First-principles data

Zn(H2PO2)2 (Pmma) by the RPA on parting layers (on PBEsol's orbitals, with r²SCAN+rVV10's spacing and relaxation) -> exfoliation energy in the random phase approximation 12.1 meV/Å^2
rhombohedral Bi2Te3 by the RPA on parting layers (on PBEsol's orbitals, with r²SCAN+rVV10's spacing and relaxation) -> exfoliation energy in the random phase approximation 19.8 meV/Å^2
α-SnO by the RPA on parting layers (on PBEsol's orbitals, with r²SCAN+rVV10's spacing and relaxation) -> exfoliation energy in the random phase approximation 22.5 meV/Å^2
1T-SnSeS by the RPA on parting layers (on PBEsol's orbitals, with r²SCAN+rVV10's spacing and relaxation) -> exfoliation energy in the random phase approximation 16.3 meV/Å^2
ZrSn2F8 (C2/m, #12) by the RPA on parting layers (on PBEsol's orbitals, with r²SCAN+rVV10's spacing and relaxation) -> exfoliation energy in the random phase approximation 9.1 meV/Å^2
KPb2(CO3)2F (P63/mmc, #194) by the RPA on parting layers (on PBEsol's orbitals, with r²SCAN+rVV10's spacing and relaxation) -> exfoliation energy in the random phase approximation 34.7 meV/Å^2
beta-HfNBr (R-3m) by the RPA on parting layers (on PBEsol's orbitals, with r²SCAN+rVV10's spacing and relaxation) -> exfoliation energy in the random phase approximation 12.9 meV/Å^2
Pb2CdO2Cl2 (C2/m, #12) by the RPA on parting layers (on PBEsol's orbitals, with r²SCAN+rVV10's spacing and relaxation) -> exfoliation energy in the random phase approximation 21.4 meV/Å^2